Computed values

| formula | space group | system | functional | remark | result |
|---|---|---|---|---|---|
| single Na adatom on Si(100)-(2×1), with one OH and one H on each dimer, and every OH on the same side of the row | - | - | transition-state theory on rev-vdW-DF2 with r²SCAN+rVV10's prefactor | the same calculation in r2SCAN+rVV10 missed its lab check on barriers; a lower route may have been missed | single-path hopping rate in the most favourable direction at 25 °C 17000 s⁻¹; single-path hopping rate in the most favourable direction at 100 °C 810000 s⁻¹; single-path hopping rate in the most favourable direction at 250 °C 6.5e+07 s⁻¹; single-path hopping rate in the most favourable direction at 400 °C 7.5e+08 s⁻¹ |
| θ-aluminium oxide | - | pair made of a Hf-for-Al substitution and a Mg-for-Al substitution, charge +1, spin 1/2, on the Al site with 6 O at a mean 1.93 Å and the Al site with 6 O at a mean 1.93 Å, about C1 symmetry, nucleus: O with 3 Al at 1.76 to 1.89 Å, 2.93 Å from the atom with the most spin | hybrid DFT (HSE06) | HSE06, which gave the structure, may spread the hole too far | l = 1 component of the spin population in the atom's PAW sphere 0.034 electrons |
| amorphous phase of In-Ga-Zn-O with 1:4:1 cation stoichiometry | - | O atom (bonded to 2 Ga and 1 Zn; 2.56 Å from the defect) at interstitial H (charge +1; as a hydroxyl; nearest metals Ga at 2.2 Å, Zn at 2.4 Å, Ga at 2.7 Å, In at 2.8 Å and In at 2.9 Å) | DFT (r2SCAN) | not checked against measurements; a learned potential made the glass; without the cell's charged background, about 0.2 eV higher per unit of positive charge; with the core hole its sign may differ | O 1s binding energy shift without final-state effects, relative to the O average in the defect-free film -0.21 eV; initial-state oxygen 1s core-electron binding energy minus that of the same atom without the defect 0.11 eV |
| amorphous Ga-Zn oxide (Ga:Zn = 1:1) | - | Zn atom (bonded to 4 O; 3.48 Å from the defect) at interstitial H (charge +1; as a hydroxyl; nearest metals Ga at 2.4 Å, Zn at 2.7 Å, Ga at 2.8 Å, Zn at 2.8 Å and Ga at 3.4 Å) | LAK on r²SCAN geometries | such values missed their lab check; a learned potential made the glass | ⁶⁷Zn NQCC (C_Q) -11.5 MHz |
| clean Rh(111) | - | band of the antisymmetric deformation of CH3 bonded to C (the higher in wavenumber of 2 such; one mode per cell) at the reacting site before the step Et* + H* → C2H6 (earlier: C2H6 dissociates at a bond to H), 1.0 nm² per periodic cell | r²SCAN+rVV10 | such values missed their lab check in r2SCAN+rVV10 | harmonic wavenumber 1462 cm^-1; harmonic band position after H → D exchange 1046 cm^-1 |
| the gas-phase protolysis AlH(CH3)2 + H2 → AlH2(CH3) + CH4 | - | - | PBE0-D3(BJ)//ωB97X-D3(BJ) | - | ΔH of reaction at 298 K -13.6 kJ/mol |
| wurtzite gallium mononitride | - | pair made of a Fe-for-Ga substitution and a Be interstitial defect, charge +1, spin 2, about Cs symmetry, nucleus: Ga with 4 N at 1.92 to 1.96 Å, 2.98 Å from the atom with the most spin, mean of 2 alike | hybrid DFT (HSE06) | - | ⁶⁹Ga quadrupolar coupling constant CQ 6.40 MHz; EFG asymmetry (Vxx − Vyy)/Vzz 0.44; spin density integrated over the atom's Voronoi cell 0.009 electrons; atomic s spin population ρs (PAW sphere) 0.002 electrons; l = 1 component of the spin population in the atom's PAW sphere 0.003 electrons; d-projected spin magnetization within the atom's PAW sphere 0.004 electrons |
| Al(CH3)3 + PH3 → Al(CH3)2(PH2) + CH4 (gas-phase protonolysis) | - | - | transition-state theory with Eckart tunneling on PBE0-D3(BJ)//ωB97X-D3(BJ) | the same calculation in ωB97M-V missed its lab check on rates | log₁₀[k∞(100 °C)/(cm³ molec⁻¹ s⁻¹)] -22.3; log₁₀[k∞(200 °C)/(cm³ molec⁻¹ s⁻¹)] -20.4; log₁₀[k∞(300 °C)/(cm³ molec⁻¹ s⁻¹)] -19.1; log₁₀[k∞(400 °C)/(cm³ molec⁻¹ s⁻¹)] -18.2 |
| Pd2Si | P-62m | Ag migration by the vacancy mechanism, on Pd's site, paired with a vacancy of Pd, rich limits set by the pure elements or spontaneous vacancies, ignoring other compounds | PBEsol on r²SCAN geometries | the same calculation in r2SCAN missed its lab check; diffusion in real samples may be far faster | activation energy of diffusion with equilibrium vacancies, Pd-rich 3.15 eV; activation energy of diffusion with equilibrium vacancies, Si-rich 2.00 eV |
| clean Co(0001) | - | C atom (bonded to H, 2 C and Mo; C-C 1.40 to 1.42 Å, C-Mo 2.35 Å; one of 6 alike) of intact adsorbed Mo(C6H6)2, adsorbed at an areal density of 1.19/nm² | PBEsol ΔSCF on r²SCAN+rVV10 geometries | not checked against measurements; partly dissociated, with a bond stretched by over 18% | core-level C 1s binding-energy shift (relative to C bonded to H, 2 C and Mo in gaseous Mo(C6H6)2, after adding the adsorbate-free surface's work function) -0.25 eV |
| hydroxylated MgO(111) (13.1 bridging OH/nm²) | - | C atom (bonded to 3 H and In; one of 3 alike) of intact adsorbed InMe3, adsorbed at an areal density of 1.09/nm² | r²SCAN on r²SCAN+rVV10 geometries | - | net Bader charge of the carbon atom in the ground state -0.37 e; net Bader charge of the core-ionized carbon atom, core-hole charge included -1.19 e; core-hole-induced increase in the adsorbate's Bader electron count (overestimates CT) 0.10; initial-state C 1s CLS range over like atoms (max − min) 0.13 eV |
| bare rutile GeO2(110) | - | ordered monolayer of the carboxylic acid C7H6O2 (R-COOH → RCOO* + H*, R = phenyl, H* on a surface anion), 4.2 molecules per nm², 3 per cell | r²SCAN+rVV10 on rev-vdW-DF2 geometries | not checked against measurements; sensitive to the slab's thickness | energy of reaction per attached molecule starting from the unfunctionalised substrate and the gas (negative if downhill) -2.34 eV |
| TiCl4 adsorbed on Al-terminated γ-TiAl(110) precovered with 3.7 CH3CH(CH2)CH3 per nm² | - | 1.37 nm² cell | RPBE//rev-vdW-DF2 | the same calculation in rev-vdW-DF2 missed its lab check on clean surfaces; the layer rearranges into a higher form than its reference, and a lower one may exist; may include a further rebuilding of the surface | ΔE_ads (negative for stable adsorption) 1.73 eV; ΔΔE_ads vs. clean surface (positive = weaker binding) 3.00 eV |
| HfZrO4 (hafnium zirconate) | Pc | pair made of a Si-for-Hf substitution and a W-for-Hf substitution, polar orthorhombic phase, Hf and Zr in alternate (001) planes, charge +1, spin 1/2, about C1 symmetry, nucleus: O with 1 W at 2.04 Å, 2 Zr at 2.17 to 2.26 Å and 1 Hf at 2.30 Å, 2.04 Å from the atom with the most spin | DD-PBE0 on HSE06 geometries | - | ¹⁷O isotropic hyperfine coupling constant 0.37 MHz; electron–nuclear dipolar coupling constant T for ¹⁷O (A∥ = A_iso + 2T) -5.45 MHz; ¹⁷O nuclear quadrupole coupling e²Qq/h -1.96 MHz; spin density integrated over the atom's Voronoi cell 0.043 electrons |
| monoclinic HfO2 (P21/c) with compensating vacancies on 3.12% of the O sites and 12.5 cat.% Y successively filling adjacent cation planes perpendicular to the b axis of the polar phase | - | Hf28Y4O62 supercell, zero stress | r²SCAN+rVV10 | - | effective coordination number of yttrium 6.1; mean Y bond length 2.234 Å; effective coordination number of hafnium 6.6; mean Hf bond length 2.124 Å; effective coordination number of oxygen 3.4; mean O bond length 2.134 Å |
| porous OSG (SiCOH) network of composition Si27C18O45H54 with three Si atoms for every two methyl groups | - | one NO molecule, at one supercell's bottleneck, with a closest N–H contact of 2.86 Å and its centre 2.99 Å from the nearest atom of the empty host | r²SCAN+rVV10 | not checked against measurements; the glass is a bond-switching model; the search can miss sites where the gas takes an electron or reacts; a lower path may be missing; the top is approximate, as no saddle converged | permeation barrier (highest point on the lowest-barrier path through the glass, relative to the free gas) -0.12 eV; activation energy for diffusion, from the most stable site to the top of the easiest path through the glass 0.14 eV; zero-point energy correction to the permeation barrier 0.01 eV |
| amorphous In-Ga-Zn oxide (In:Ga:Zn = 1:3:2) | - | O atom (bonded to 2 Ga and 2 Zn; 2.97 Å from the defect) at an O vacancy holding one H (charge +1; as H on metal; the missing O was bonded to 2 Ga and 1 Zn; nearest metals Ga at 1.8 Å, Zn at 2.0 Å, Ga at 2.8 Å, Zn at 3.3 Å and Ga at 3.5 Å) | HSE06 on r²SCAN geometries | such values missed their lab check; a learned potential made the glass; includes a lasting rearrangement of the glass | ¹⁷O C_Q -2.28 MHz |
| LiF (lithium fluoride) | Fm-3m | under [111] uniaxial tensile stress | DFT (r2SCAN) | past the first instability in r2SCAN | transverse strain perpendicular to the loading direction and to [1-10] at 17.5% tensile strain -0.8 %; transverse strain perpendicular to the loading direction and to [1-10] at 20% tensile strain -0.6 %; transverse strain perpendicular to the loading direction and to [1-10] at 22.5% tensile strain -0.5 %; transverse strain perpendicular to the loading direction and to [1-10] at 25% tensile strain -0.2 %; transverse strain perpendicular to the loading direction and to [1-10] at 27.5% tensile strain 0.2 %; transverse strain perpendicular to the loading direction and to [1-10] at 30% tensile strain 0.6 % |
| clean Cu(100) | - | surface Cu atom (bonded to 8 Cu, and to N of the adsorbate; 0.2 Å above the adsorbate-free surface's top heavy atom; one of 2 alike) beside intact adsorbed SiMe2(NMe2)2, adsorbed at an areal density of 0.99/nm² | RPBE ΔSCF on r²SCAN+rVV10 geometries | its lab check passed, but had no case like this | Cu 2p3/2 core-level binding energy relative to EF (calibrated against one experimental peak) 932.38 eV; binding energy offset of the copper 2p3/2 photoemission peak from the substrate's own peak -0.43 eV |
| gas-phase abstraction reaction of VOCl3 with SiCl3 to give VOCl2 and SiCl4 | - | - | ωB97X-D3(BJ) | - | S(products) − S(reactants) at 298 K and 1 bar -3.4 J/(mol K); vibrational zero-point term in ΔrH -0.6 kJ/mol |
| amorphous In-Zn oxide (In:Zn = 1:3) | - | O atom (bonded to 1 In and 3 Zn; 3.95 Å from the defect) at an O vacancy holding two H (charge +2; as one H on metal and a hydroxyl; the missing O was bonded to 3 In and 1 Zn; nearest metals Zn at 1.7 Å, In at 2.0 Å, In at 2.6 Å, In at 3.0 Å and In at 3.6 Å) | LAK on r²SCAN geometries | such values missed their lab check; a learned potential made the glass | ¹⁷O C_Q -0.65 MHz |
| clean NiSi(010) slab (Miller indices referred to the Pnma cell with b shortest) | - | F atom (in F2S; bonded to S; F-S 1.63 Å) of reacted SF4 (split into F2S (on Ni) and 2 × F (on Si)), adsorbed at an areal density of 0.89/nm² | PBEsol ΔSCF on r²SCAN+rVV10 geometries | not checked against measurements; the thin slab distorts; the surface is metastable, as it has a lower form; other products may be lower | ΔEB(F 1s) + Φ(adsorbate-free surface), relative to the average over 4 F bonded to S in gaseous SF4 -4.27 eV |
| O interstitial near the amorphous ZrO2/amorphous Al2O3 interface | - | 4.3 Å past interface 1 into the amorphous ZrO2, for q = +2 bound to 1 O + 2 Zr, for q = -2 bound to 3 Zr | hybrid DFT (HSE06) | one site in one model; a metastable level; this method missed its lab check; includes rebonding | ΔQ = (Σ mi ΔR_i²)^½ between charge states 0 and -1 10.7 amu^½ Å |
| the first transition state in the aqueous cleavage of the Al-N bond of Al(OH)2(H2O)-NHAl(OH)2(H2O) (a cluster model of AlN) by acetic acid | - | 3 further explicit waters, etchant at 1 mol/L, a path on which the metal first binds the new group; at this point: Al-O forms and H transfer | ωB97M-V/SMD//B3LYP-D4 | - | bond order (Wiberg) of the Al–N linkage to the departing fragment 0.41; intrinsic atomic orbital (IAO) charge on the Al center 1.45 e; net atomic charge of the leaving N from IAO population analysis -1.04 e; Wiberg bond index of the forming Al–O bond 0.30 |
| wurtzite AlN alloyed with Y at 8.33% of cation sites, with Y filling contiguous (0001) planes in turn | - | no applied stress, Al44Y4N48 supercell, polarity inversion in 48 f.u. via the lowest-energy unconstrained route found | DFT (LDA) | not checked against measurements | ferroelectric switching barrier 83.2 meV per formula unit |
| amorphous phase of In-Ga-Zn-O with 1:3:6 cation stoichiometry | - | O atom (bonded to 4 Zn; 3.51 Å from the defect) at an O vacancy holding one H (charge -1; as H on metal; the missing O was bonded to 1 Ga and 3 Zn; nearest metals Zn at 1.5 Å, Ga at 1.7 Å, Zn at 2.0 Å, Zn at 2.3 Å and Ga at 3.5 Å) | DFT (r2SCAN) | such values missed their lab check; a learned potential made the glass; metals trap two of the electrons, and in HSE06 such forms are almost never as stable as charge +1 | ¹⁷O C_Q 2.03 MHz; electric-field-gradient (EFG) asymmetry η 0.14 |
| otherwise bare Si0.5Ge0.5(001)-2×1 surface, biaxially strained by −2.0% to match the in-plane lattice of Si | - | reaction BCl2* → BCl* + Cl* (decomposition of an adsorbed fragment; the group's Cl moves to a surface Si atom that is two bonds from its site, and its B atom bonds to a surface Ge atom that is two bonds from its site) at the two atoms of one dimer (Si-BCl2 and Si-Cl), in-plane supercell area 2.36 nm² | RPBE//r²SCAN+rVV10 | not checked against measurements; one random arrangement of the alloy | reaction energy to the product at the most stable site found 0.21 eV |
| excess Au atom in non-crystalline Si3N4 | - | charge: +1, configurational average over supercells | HSE06 on r²SCAN geometries | not checked against measurements; a learned potential made the glass; the guest binds to a flaw of the glass in some cells; a lower path may be missing | overall barrier to travel 10 Å from the most stable position 3.81 eV |
| gaseous Rh(EtCp) | - | name: (ethylcyclopentadienyl)rhodium | G0W0@ωB97X-D3(BJ)//ωB97X-D3(BJ) | not checked against measurements | ionisation energy of occupied level 1, counted from the highest, degenerate levels grouped 6.5 eV; ionisation energy of occupied level 2, counted from the highest, degenerate levels grouped 7.3 eV; ionisation energy of occupied level 3, counted from the highest, degenerate levels grouped 7.9 eV; ionisation energy of occupied level 4, counted from the highest, degenerate levels grouped 8.2 eV; ionisation energy of occupied level 5, counted from the highest, degenerate levels grouped 8.5 eV; ionisation energy of occupied level 6, counted from the highest, degenerate levels grouped 8.8 eV |
| ligand exchange Co(acac)2 + BCl3 → Co(acac)Cl + BCl2OC(CH3)(CHC(CH3)(O)) in the gas phase | - | acac: acetylacetonate | transition-state theory with Eckart tunneling on ωB97M-V//ωB97X-D3(BJ) | not checked against measurements; overstated, as the saddle lies below the reactants | decadic logarithm of the fraction of reactive collisions in the infinite-pressure limit at 100 °C -1.3; decadic logarithm of the fraction of reactive collisions in the infinite-pressure limit at 200 °C -2.2; decadic logarithm of the fraction of reactive collisions in the infinite-pressure limit at 300 °C -2.8; decadic logarithm of the fraction of reactive collisions in the infinite-pressure limit at 400 °C -3.1 |
| amorphous In-Ga-Zn oxide (In:Ga:Zn = 5:1:3) | - | O atom (bonded to 1 In, 1 Ga and 2 Zn; 2.69 Å from the defect) at an O vacancy holding one H (charge +1; as H on metal; the missing O was bonded to 2 In and 2 Zn; nearest metals Zn at 1.8 Å, In at 2.2 Å, In at 2.2 Å, Zn at 2.9 Å and Zn at 3.5 Å) | DFT (r2SCAN) | not checked against measurements; a learned potential made the glass; without the cell's charged background, about 0.2 eV higher per unit of positive charge; with the core hole its sign may differ | O 1s binding energy shift without final-state effects, relative to the O average in the defect-free film 0.15 eV; initial-state oxygen 1s core-electron binding energy minus that of the same atom without the defect 0.13 eV |
| clean Ti(0001) | - | ordered monolayer of the thiol C4H10S (R-SH → RS* + ½ H2, R = butyl) | BEEF-vdW on rev-vdW-DF2 geometries | this kind of calculation missed its lab check; r2SCAN+rVV10's magnetism here may be an artefact; at one density or more, without spin, though the layer may be magnetic | most stable coverage by energy per molecule (among 3.85, 4.49 and 5.39) 3.85 molecules/nm² |